Relaxed structures from a DFT study of interstitial O next to interstitial O in Y2O3 (Ia-3)

They can include metastable forms, forms that only their symmetry keeps from distorting, and reference structures, such as a clean host or a free molecule. Many lattices were held, and may come from another functional. Learned potentials proposed many of the starting structures, and made any amorphous part.

A supercell with the defect (98 O and 64 Y atoms, charge +1, net moment 1 μB), relaxed in HSE06:
162
Lattice="0 -10.6089 -10.6089 -10.6089 10.6089 0 10.6089 0 -10.6089" pbc="T T T"
O 6.788 -6.709 -20.181
O 9.574 -9.106 -19.846
O 1.403 -1.049 -19.732
Y -2.294 0.013 -18.605
Y 7.576 -5.343 -18.544
Y 5.273 -2.653 -18.165
Y 0.005 2.642 -18.192
O 9.235 -6.329 -17.424
O 3.923 -4.282 -17.398
O -1.035 -1.408 -17.369
O 1.404 1.071 -17.426
O 6.338 -6.814 -17.299
O 1.084 -3.863 -17.329
O 3.816 -1.382 -16.956
O -1.497 1.409 -16.983
O 6.792 -3.939 -16.941
Y -2.718 -2.18 -15.985
Y 0 0.052 -15.973
Y 7.95 -7.608 -15.912
Y 5.295 -5.322 -15.903
Y 2.674 -3.03 -15.942
Y 2.668 2.313 -15.923
O -1.106 -3.641 -15.565
O 1.517 -1.346 -14.952
O 3.791 -6.694 -14.862
O 9.129 -3.928 -14.868
O -3.826 1.392 -14.881
O 1.411 -4.281 -14.461
O 4.264 -3.828 -14.532
O 6.354 -1.497 -14.537
O -4.303 -1.436 -14.528
O -1.385 -0.929 -14.512
O 1.062 1.507 -14.55
O -1.048 3.811 -14.546
O 3.918 -9.565 -14.43
O 6.68 -6.35 -14.426
O -1.986 -3.718 -14.408
O 3.928 1.033 -14.438
Y 0.061 -2.534 -13.828
Y 5.302 -7.952 -13.613
Y -3.009 0.015 -13.276
Y 2.312 0.01 -13.281
Y 7.616 -0.014 -13.266
Y -2.302 5.302 -13.265
Y -2.453 -5.51 -13.166
Y 2.993 -5.304 -13.241
Y 0.025 -7.972 -12.901
Y 5.311 -2.664 -12.92
Y -5.289 -2.644 -12.918
Y -0.004 2.646 -12.929
O 6.693 -4.265 -12.1
O -0.524 -4.026 -12.142
O 1.057 -1.503 -12.074
O 3.915 -1.059 -12.115
O -6.682 -1.05 -12.111
O -1.388 1.038 -12.105
O 1.386 4.245 -12.117
O 4.269 -6.796 -11.985
O 1.371 -6.358 -12.039
O -3.841 -4.245 -11.982
O -4.259 1.506 -11.995
O 6.344 1.473 -12.002
O 4.261 3.797 -11.999
O -1.039 6.789 -11.997
O -1.21 -2.919 -11.921
O 1.508 -9.228 -11.661
O 6.793 -1.389 -11.659
O 1.475 1.355 -11.665
O -1.485 3.919 -11.665
O -1.489 -6.707 -11.595
O 3.824 -3.936 -11.649
O -3.856 -1.356 -11.631
Y 2.703 -7.625 -10.607
Y -7.939 -2.308 -10.613
Y 2.633 -2.335 -10.644
Y -10.589 -0.008 -10.611
Y -5.324 0.037 -10.618
Y -0.026 -0.03 -10.647
Y 5.288 -0.028 -10.625
Y -2.646 2.308 -10.612
Y 7.937 2.257 -10.599
Y 2.638 2.972 -10.629
Y -5.278 5.304 -10.602
Y 0.005 5.302 -10.625
Y 5.272 5.262 -10.596
Y -2.64 7.608 -10.616
Y 0.031 -5.492 -10.417
Y -2.904 -2.887 -10.369
O 1.461 -3.978 -9.556
O -6.78 1.387 -9.553
O 3.802 1.354 -9.579
O 1.507 6.68 -9.594
O -1.474 9.234 -9.597
O -1.532 -1.372 -9.517
O -3.786 3.932 -9.545
O 4.231 -1.522 -9.254
O 1.047 3.803 -9.257
O 1.112 -6.863 -9.171
O -1.444 -4.254 -9.193
O -6.318 -1.486 -9.229
O 1.354 -1.084 -9.161
O -1.034 1.465 -9.249
O -4.241 6.794 -9.227
O -4.38 -3.876 -9.142
O 6.671 1.029 -9.145
O -3.918 1.051 -9.119
O 3.923 4.223 -9.139
O -6.658 4.262 -9.109
O -1.363 6.352 -9.123
Y -0.013 -2.666 -8.311
Y 5.291 2.62 -8.316
Y -5.277 2.662 -8.29
Y 0.01 7.954 -8.301
Y -7.593 0.003 -7.959
Y 2.981 -0.03 -7.982
Y 2.325 5.296 -8.006
Y 2.345 -5.31 -7.919
Y -2.307 0.017 -7.935
Y -2.963 5.323 -7.94
Y 0.02 2.612 -7.654
Y -5.314 7.954 -7.63
O -3.919 -1.057 -6.797
O 1.377 1.008 -6.807
O -1.334 4.215 -6.798
O -6.672 6.343 -6.779
O -3.954 9.604 -6.837
O 1.054 -3.812 -6.691
O -1.04 -1.502 -6.683
O -6.326 1.49 -6.684
O 4.244 1.472 -6.707
O -4.226 3.826 -6.666
O 3.805 -1.388 -6.366
O 1.556 3.869 -6.419
O -3.824 6.715 -6.353
O -1.477 1.377 -6.346
O -9.113 3.934 -6.335
Y 0.151 5.164 -5.351
Y -2.646 -2.318 -5.301
Y -5.292 -0.005 -5.308
Y 0.004 -0.017 -5.306
Y 5.277 0.015 -5.314
Y 2.668 2.273 -5.318
Y -2.633 2.984 -5.321
Y -10.605 5.309 -5.3
Y -5.29 5.323 -5.304
Y -7.952 7.612 -5.298
O 1.498 -1.379 -4.259
O -3.803 1.371 -4.269
O -6.781 3.926 -4.269
O 1.033 1.507 -3.932
O -1.064 3.877 -3.894
O -6.327 6.792 -3.918
O -1.374 -1.053 -3.814
O -3.945 4.209 -3.785
O -9.217 6.351 -3.817
Y 0.006 -2.657 -2.997
Y -5.331 2.608 -3.007
Y 2.309 -0.008 -2.656
Y -7.603 5.298 -2.66
O -1.37 1.048 -1.497
O -9.552 9.118 -1.381
O -6.76 6.677 -1.054
